Computed values

At the r2SCAN on HSE06 geometries level, Hf on Al's site next to a vacancy of Al in α-Al2O3 (space group R-3c) (charge 0, spin 1, about C1 symmetry, nucleus: O with 3 Al at 1.87 to 1.93 Å, 3.26 Å from the atom with the most spin) shows a quadrupole coupling eQVzz/h of ¹⁷O of -11.5 MHz and a net spin on the atom (in its Voronoi cell) of 0.711 electrons.

According to PBEsol on HSE06 geometries, the Si_{Hf}–F_{O} pair in m-HfO₂ (charge 0, spin 1/2, on the O site with 3 Hf at a mean 2.08 Å, about C1 symmetry, nucleus: O with 1 Si at 1.72 Å and 2 Hf at 2.12 to 2.13 Å, 1.72 Å from the atom with the most spin) (remark: the sign means little, as η is near 1) has a quadrupole coupling eQVzz/h of ¹⁷O of -2.32 MHz.

At the r2SCAN on HSE06 geometries level, the N_{O}–Cl_{O} pair in monoclinic O₂Zr (space group No. 14) (charge +1, spin 1/2, on the O site with 3 Zr at a mean 2.09 Å and the O site with 3 Zr at a mean 2.09 Å, about C1 symmetry, nucleus: O with 3 Zr at 2.04 to 2.22 Å, 2.77 Å from the atom with the most spin) (remark: this charge is never the stable one) shows a quadrupole coupling eQVzz/h of ¹⁷O of -0.71 MHz and a net spin on the atom (in its Voronoi cell) of 0.036 electrons.